According to RS-DDH, MgSrBaTeO6 in #8 has a calculated Eg of 5.04 eV.
At the HSE06 level, AgScSe2 in #12 shows a calculated Eg of 1.53 eV.
According to HSEsol, ThCr2Si2-type Ir2GdSi2 ((001) plane strained biaxially by +2%) has a calculated Eg of 0.00 eV.
At the DSH+SOC level, Cd4MgS2Se3 in #160 shows a calculated Eg of 2.18 eV.
At the r2SCANh level, Bi4Sr3BaCs4 in #121 shows a calculated Eg of 1.46 eV.
According to r2SCAN, Cu5Ge in #155 (+2.4% (0001) biaxial strain, out-of-plane dimension fixed) has a calculated Eg of 0.00 eV.
According to DD-r2SCANH+SOC, InAlO3 in Cmc21 has a calculated Eg of 5.64 eV.
According to HSE06, FeV5 in #65 has a calculated Eg of 0.00 eV.
At the r2SCAN level, La3ScS4 in Cmmm shows a calculated Eg of 0.00 eV.
At the PBEsol level, SnSi4C5 in #156 shows a calculated Eg of 0.50 eV.
At the optPBE-vdW level, Si2Sb2TeSe5 in #1 shows a calculated Eg of 0.58 eV.
According to PBEsol, RhZr2Mg in #99 (P = 3 GPa) has a calculated Eg of 0.00 eV.
At the LDA level, orthorhombic silicon(IV) sulfide (remark: doubtful: it relaxed to a cell whose proportions differ from the given one's by over 8%) shows a calculated Eg of 2.33 eV.
At the r2SCAN level, AlGa2P3 in #156 shows a calculated Eg of 1.88 eV.
At the TPSSh level, Hg2CdBeTe4 in #82 shows a calculated Eg of 1.06 eV.
According to sX-LDA, SnBeAs2 in #122 (constrained to the BeSnP2 lattice) has a calculated Eg of 0.89 eV.
According to r2SCAN+SOC, BiOsBa2O6 in #148 (P = 3 GPa) (remark: not the ground state) has a calculated Eg of 0.69 eV.
At the r2SCAN level, TaRh2 in Cmmm (+1.6% biaxial strain in the (001) plane) shows a calculated Eg of 0.00 eV.
At the DD-r2SCANH level, BeS (beryllium monosulfide) in #216 (constrained to the BeSe lattice) shows a calculated Eg of 5.13 eV. When unstrained BeS (F-43m) is measured, the band gap is 5.5 eV.
According to HSE06, Y2TeSeH2 in #187 has a calculated Eg of 2.27 eV.
At the HSE06 level, Tl2AsF5 in I4mm shows a calculated Eg of 4.67 eV.
According to HSE06, In2Tl2Br5Cl in #1 has a calculated Eg of 1.90 eV.
According to GW (G0W0@HSE06), La2SrS2F4 in #139 has a calculated Eg of 3.72 eV.
According to HSE06, NbNi4Al5 in P4/mmm has a calculated Eg of 0.00 eV.
At the HSE06 level, Zn2STe in #160 shows a calculated Eg of 1.21 eV. Experiment gives ZnS0.5Te0.5 (alloy) a band gap of 2.36 eV.
According to HSE06, Sr2HfS4 in I4/mmm has a calculated Eg of 1.35 eV.
According to HSE06, ScY3P4 in #221 has a calculated Eg of 0.00 eV.
According to HSE06, Ga2Co2LaB in #123 (under +2.25% shear between [100] and [001]) has a calculated Eg of 0.00 eV.
At the HSE06 level, Cu3Li in #221 (under +1.2% shear between [110] and [001]) shows a calculated Eg of 0.00 eV.
According to r2SCAN, Zn4PdY in #160 has a calculated Eg of 0.00 eV.
At the rSCAN level, IrAsTe in #31 ((100) plane strained biaxially by +1%) (remark: doubtful: the gap is so narrow that the bands may be crossed or inverted) shows a calculated Eg of 0.07 eV.
At the MS2 level, CoSrO6Cl in #149 shows a calculated Eg of 1.89 eV.